Computed values

| formula | symmetry | system | method | remark | electron effective mass m* [mₑ] |
|---|---|---|---|---|---|
| Be3Ge4MgP8 | C2 | - | HSE06 | - | 0.61 |
| MgCN2 | R-3m | -1.5% biaxial strain in the (11-20) plane | PBEsol | doubtful | 0.96 |